First-principles data

With r2SCAN meta-GGA, we obtain for an O atom (bonded to 2 In and 1 Zn; 3.59 Å from the defect) at an O vacancy holding one H (charge +1; as H on metal; the missing O was bonded to 2 Ga and 1 Zn; nearest metals Zn at 2.0 Å, Ga at 2.5 Å, Ga at 3.3 Å, In at 3.6 Å and In at 3.7 Å) in amorphous InGaZnO4 of low density (4.75 g/cm³) (remark: such values missed their lab check; a learned potential made the glass; includes a lasting rearrangement of the glass) a ¹⁷O quadrupolar coupling constant C_Q of 5.49 MHz and a quadrupole asymmetry parameter η of 0.57.